Task: estimate the DFT-HSE06 result for ordered CdSe0.25S0.25Te0.5 (Pm) (remark: doubtful: it includes the strain energy of another functional's geometry).
Answer: energy of mixing from Cd2SeTe and Cd2STe in the R3m structure -0.054 meV/atom